DFT results

According to PBEsol+DMFT, O5 V1 W1 (P4/n) has a highest long-lived on-site d-electron moment in the paramagnetic (PM) phase of 0.949 Bohr magnetons and a largest instantaneous d-shell magnetic moment of 1.603 Bohr magnetons.
According to PBEsol+DMFT, a neutral Ni vacancy (site 1 of 4) in Fe2RhNi9 (P4/mmm) (48-atom cell) has a highest long-lived on-site d-electron moment in the paramagnetic (PM) phase of 2.540 Bohr magnetons and a largest instantaneous d-shell magnetic moment of 2.756 Bohr magnetons.
At the PBEsol+DMFT level, As3 Ge1 V12 (Fm-3) shows a highest long-lived on-site d-electron moment in the paramagnetic (PM) phase of 0.183 Bohr magnetons, a largest instantaneous d-shell magnetic moment of 1.863 Bohr magnetons and a ratio of the quasiparticle effective mass to the band mass of 1.274.
According to PBEsol+DMFT, Mn substituting for Pd (Mn_Pd) (site 1 of 2) in TiAl3-type TaPd3 (1-in-27 replacement) has a highest long-lived on-site d-electron moment in the paramagnetic (PM) phase of 3.209 Bohr magnetons and a largest instantaneous d-shell magnetic moment of 3.412 Bohr magnetons.
According to PBEsol+DMFT, a neutral vacant Pd site (Va_Pd) in Cd1 O4 Pd3 (Pm-3n) (calculated in a cell of 32 atoms) has a highest long-lived on-site d-electron moment in the paramagnetic (PM) phase of 0.107 Bohr magnetons and a largest instantaneous d-shell magnetic moment of 0.972 Bohr magnetons.
According to PBEsol+DMFT, Gd1 Mn1 Si1 (P4/nmm) has a highest long-lived on-site d-electron moment in the paramagnetic (PM) phase of 1.925 Bohr magnetons and a largest instantaneous d-shell magnetic moment of 2.618 Bohr magnetons.
At the PBEsol+DMFT level, Cr1 N2 Ti1 (P-3m1) (remark: not the ground state) shows a highest long-lived on-site d-electron moment in the paramagnetic (PM) phase of 2.888 Bohr magnetons and a largest instantaneous d-shell magnetic moment of 3.120 Bohr magnetons.
According to PBEsol+DMFT, Zr substituting for Ta (Zr_Ta) in C1 Cr1 Ga1 Ta1 (P-6m2) (1-in-8 replacement) has a highest long-lived on-site d-electron moment in the paramagnetic (PM) phase of 0.735 Bohr magnetons and a largest instantaneous d-shell magnetic moment of 2.111 Bohr magnetons.